Simulation summary

DFT (LDA) gives a (001)-oriented RhAsTe surface (space group P2₁3) (6.2 Å thick film) a conduction band minimum below the vacuum level of 4.76 eV. DFT-r2SCAN gives a (0001)-oriented Li₃As surface (space group P6₃/mmc) (7.8 Å thick film) a conduction band minimum below the vacuum level of 1.41 eV. DFT-r2SCAN predicts that a (001)-oriented ullmannite-type IrSbSe surface (space group P2₁3) (9.3 Å thick film) has a conduction band minimum below the vacuum level of 4.71 eV. N12 gives a (100)-oriented GaNa₄I₅ surface (space group C2/m) (13.1 Å thick film) a conduction band minimum below the vacuum level of 2.03 eV. mTASK predicts that a (100)-oriented Cd₃Mg₂S₅ surface (space group Imm2) (8.1 Å thick film) has a conduction band minimum below the vacuum level of 2.29 eV. SG4 predicts that a (010) slab of CdMg₅S₆ (film thickness ~11 Å, {110}-oriented with respect to the parent cubic axes) has a conduction band minimum below the vacuum level of 3.34 eV. DFT-HSE06 predicts that a (010)-oriented PbInBa₂P surface (space group P2₁/m) (4.7 Å thick film) (remark: doubtful: this k-mesh is coarse for a metal) has a conduction band minimum below the vacuum level of 1.91 eV. HISS predicts that a 2D sheet of Pt₂VSSe₅ (remark: doubtful) has a conduction band minimum below the vacuum level of 4.80 eV. DFT-HSE06 predicts that a 2D sheet of HfS₂ has a conduction band minimum below the vacuum level of 4.87 eV. HSE12s gives a (101̄1)-oriented ilmenite-type MnNaCl₃ surface (16.2 Å thick film) a conduction band minimum below the vacuum level of 2.13 eV. HISS gives a (100)-oriented MgBaO₂ surface (space group P4/nmm) (5.9 Å thick film) a conduction band minimum below the vacuum level of 1.14 eV. DFT-PBEsol predicts that a (010)-oriented Al₃GaInAs₅ surface (space group Cm) (8.1 Å thick film) has a conduction band minimum below the vacuum level of 4.17 eV. DFT-PBEsol predicts that the (11-20) surface of MgBeZnTe3 (space group P3m1) (6.4 Å film) has a conduction band minimum below the vacuum level of 3.85 eV. DFT-HSE06 predicts that a (101̄0)-oriented Sn₂BaTe₃ surface (space group P3̄m1) (15.9 Å thick film) has a conduction band minimum below the vacuum level of 3.69 eV. r2SCAN+rVV10 predicts that a (100)-oriented CrNa₂O₄ surface (space group I4̄2m) (8.3 Å thick film) has a conduction band minimum below the vacuum level of 4.22 eV. DFT-PBEsol predicts that a (112̄0)-oriented TiW₂SiC₄ surface (space group P3m1) (8.0 Å thick film) has a conduction band minimum below the vacuum level of 4.47 eV.